DFT (PBEsol) gives HfPdSb [Pnma] a volume of 18.9 Å³ per atom.
DFT (PBEsol) gives Al_Ni in LaNi2Ag3 [P6/mmm] (1/12 substitution) a density of states within about 0.4 eV of the Fermi level of 0.564 states/eV per atom.
DFT (r2SCAN) predicts that Cd substituting for Al in YAlO3 [Pnma] (1 in 8) has a net spin moment of the cell of 1 μB and a largest spin moment on one atom of 0.182 μB.
hybrid DFT (HSE06) predicts that a Ni3Fe(11-20) slab [R-3m] (film 7.4 angstroms in thickness) has a computed band gap of 0.00 eV.
DFT (r2SCAN) gives the (001) surface of Mo3Al2C [P4132] (5.1 Å film) a work function of 4.20 eV.
hybrid DFT (HSE06) predicts that a neutral Hf vacancy (next to 5 Ge, 6 Hf and 4 Ti) in Hf5Ti5Ge6 [Amm2] (32-atom cell, from the pure elements) (remark: doubtful: it includes the strain energy of another functional's geometry) has a defect formation energy of 3.27 eV.
hybrid DFT (HSE06) gives a neutral V vacancy (site 4 of 4) in V8GaC4 [P-1] (26-atom cell, from the pure elements) (remark: doubtful: it includes the strain energy of another functional's geometry) a defect formation energy of 4.31 eV.
DFT (r2SCAN) gives Sb_Ca⁰ in Ca4InSb [P4/mmm] (24 atoms/cell) a density of states within about 0.4 eV of the Fermi level of 0.400 states/eV per atom.
rev-vdW-DF2 predicts that ZrNbPd12Sb2 [I4/mmm] has a density of states within about 0.4 eV of the Fermi level of 0.509 states/eV per atom.
HSEsol predicts that a SrIn2P2(11-20) slab [R-3m] (film 4.1 angstroms in thickness) has a computed band gap of 1.65 eV.
PET-OMat-S (machine-learned potential) predicts that an Ir3Zn(100) slab [Imm2] (film 4.1 angstroms in thickness) has a surface energy of 2.34 J/m².
PET-OMat-S (machine-learned potential) predicts that Ti2CuAlPt [Amm2] has a bulk modulus of 140 GPa.
r²SCAN+D3(BJ)-ATM gives Ag2AuGaF6 [C2/m] (remark: doubtful: it includes the strain energy of another functional's geometry) an energy of formation of -1.77 eV per atom.
DFT (r2SCAN) predicts that a thin (010)-oriented layer of Ti4Fe2As3 (t_film ≈ 11 Å, surface ∥ parent {10-10}_hex) (remark: doubtful) has a work function of 3.76 eV.
DFT (r2SCAN) predicts that a MnPd2Sn(110) slab [Fm-3m] (film 4.5 angstroms in thickness) has a net moment of 1.19 μB per atom.
PBEsol+D3(BJ) gives the (100) surface of MgGa2Al2 [I4/mmm] (10.3 Å film) a work function of 4.30 eV.
rVV10 gives I_Se (site 4 of 6) in Sn2Ge2Se3Te [Pm] (1/12 substitution) a substitution energy of 0.31 eV.
hybrid DFT (HSE06) predicts that Ni3CdO7 [R-3] has a density of 5.369 g/cm³, a mean distance to the nearest neighbour of 1.858 Å, a lattice constant a of 7.364 Å, a lattice constant c of 15.83 Å and a mean distance from Cd to its 4 nearest neighbours of 2.171 Å.
r²SCAN+SOC gives a neutral Ga vacancy in YPt9Ga2 [P4/mmm] (24-atom cell, from the pure elements) (remark: doubtful: it includes the strain energy of another functional's geometry) a defect formation energy of 2.60 eV.
SG4 gives a BeZn3S2Se2(11-20) slab [R3m] (film 3.8 angstroms in thickness) an ionization potential of 6.04 eV.
DFT (r2SCAN) predicts that PdAgZn2 [Fm-3m] has a lattice constant a of 6.166 Å, a density of 9.775 g/cm³, a mean distance to the nearest neighbour of 2.670 Å and a shortest distance between two atoms of 2.670 Å.
DFT-LDA gives V_Te⁰ in Li3HTeO4 [P21/m] (36 atoms/cell) a net spin moment of the cell of 2 μB and a largest spin moment on one atom of 0.713 μB.
DFT (r2SCAN) predicts that RbKMg6Cd2P6 [Fmm2] (remark: doubtful) has a hole mass (harmonic mean over directions) of 0.691 m_e.
DFT (PBEsol) gives a LaIrZn(11-20) slab [P-6m2] (film 6.5 angstroms in thickness) a surface energy of 1.30 J/m².